Computed values

HfSnO4 (Cmmm) | MACE-MPA-0 (machine-learned potential) | energy difference ΔE with respect to the P-4m2 phase: -93.86 meV/atom
HfZrO4 (hafnium zirconate) (P2_1/c, monoclinic) | DFT (LDA) (remark: doubtful: it includes the strain energy of another functional's geometry) | energy difference ΔE with respect to the P-4m2 phase: 60.02 meV/atom
HfTiO4 (hafnium titanate) (Cmmm, orthorhombic) | DFT (PBEsol) | energy difference ΔE with respect to the P-4m2 phase: -56.51 meV/atom
M-yttrium orthotantalate | DFT (LDA) (remark: doubtful: it includes the strain energy of another functional's geometry) | energy difference ΔE with respect to the P-4m2 phase: -186.1 meV/atom
AlTaO4 (aluminum orthotantalate) (C2/c, monoclinic) | WC (remark: doubtful: it includes the strain energy of another functional's geometry) | energy difference ΔE with respect to the P-4m2 phase: -142.8 meV/atom
MgZnO2 (P3m1) | DFT (PBE) | energy difference ΔE with respect to the P-4m2 phase: -12.66 meV/atom
CdZnTe2 (P3m1) | PET-OMat-S (machine-learned potential) | energy difference ΔE with respect to the P-4m2 phase: 10.23 meV/atom
wolframite-type ScTaO4 (P2/c) | SevenNet-l3i5+D3(BJ) (machine-learned potential) | energy difference ΔE with respect to the P-4m2 phase: -148.1 meV/atom
Cd2SeTe (P3m1) | DFT (LDA) | energy difference ΔE with respect to the P-4m2 phase: 7.19 meV/atom